Calculated properties

Calculations on LiNaS₂ (P6̄m2) with MACE-MPA-0+D3(BJ) (machine-learned potential) yield a shear modulus (Hill average) of 11.53 GPa, a Young's modulus (Hill average) of 31.01 GPa, a highest zone-centre vibration of the computed cell of 456.6 cm⁻¹, an energy relative to the P63/mmc order of 43.95 meV/atom, a Poisson's ratio (Hill average) of 0.345 and a longitudinal speed of sound in a polycrystal of 4.792 km/s.